DFT results

NaFeN [No. 186], +1% (10-10) biaxial strain, out-of-plane dimension fixed by PBE -> mean distance to the nearest neighbour 2.073 Å, shortest distance from Fe to its first shell of neighbours 1.801 Å, longest distance from Fe to its first shell of neighbours 1.805 Å
Hf3V3Al6C10 [No. 164], biaxially strained by -1.5% in the (0001) plane by PBEsol -> strain normal to the (0001) plane 0.922 %